First-principles data

When the (100) surface of GeSi3 [P-4m2] (ending in GeSi over 2 Si, from the bulk band edges) is calculated with HSE06, the CBM depth below vacuum is 4.4 eV.
We ran HSE06 on orthorhombic CaReO$_4$Cl·2H$_2$O(110) surface [Cmcm, orthorhombic] (Ca termination above O, from the bulk band edges) and found that its CBM depth below vacuum is 2.8 eV.
We ran r2SCAN+rVV10 on triclinic C$_{12}$H$_{12}$Br$_2$N$_2$Zn(01$\bar{2}$) surface [P$\bar{1}$, triclinic] (Br termination above H, from the bulk band edges) and found that its CBM depth below vacuum is 2.9 eV.
We ran r2SCAN+rVV10 on the (20-1) surface of monoclinic SiAs [C2/m] (ending in As over 2 As, from the bulk band edges) and found that its CBM depth below vacuum is 3.9 eV.
We ran r2SCAN+U on triclinic CaO$_3$V(110) surface [P$\bar{1}$, triclinic] (O termination above O and Ca, from the bulk band edges) and found that its CBM depth below vacuum is 2.7 eV.
When the (010) surface of Cu2ZnGeTeS3 [Cm] (ending in Cu over S, from the bulk band edges) is calculated with HSE06, the CBM depth below vacuum is 4.8 eV.
We ran r2SCAN+rVV10 on trigonal SeSr$_3$Te$_2$(10$\bar{1}$2) surface [P$\bar{3}$m1, trigonal] (SeSr3Te2 termination above SeSr3Te2, from the bulk band edges) and found that its CBM depth below vacuum is 2.5 eV.
We ran r2SCAN on sulvanite-type Cu$_3$Se$_4$V(100) surface (half a layer of Cu termination above 2 Se, from the bulk band edges) and found that its CBM depth below vacuum is 3.5 eV.
When the (100) surface of K2S2O8 [P-1] (ending in K over O, from the bulk band edges) is calculated with r2SCAN, the CBM depth below vacuum is 2.3 eV.
We ran HSE06 on α-AgS$_2$Sb(102) surface [C2/c, monoclinic] (S termination above S and Ag$_2$Sb$_2$, from the bulk band edges) and found that its CBM depth below vacuum is 3.9 eV.
When stannite-type CuGaSe$_4$Zn$_2$(110) surface (CuGaSe$_2$ termination above Zn$_2$Se$_2$, from the bulk band edges) is calculated with r2SCAN, the CBM depth below vacuum is 4.2 eV.
When Ho2Cu(SO4)2(TeO3)2 (001) [P-1, No. 2] (top layer Ho, then O, from the bulk band edges) is calculated with HSE06 (remark: 4f levels left out), the CBM depth below vacuum is 3.9 eV.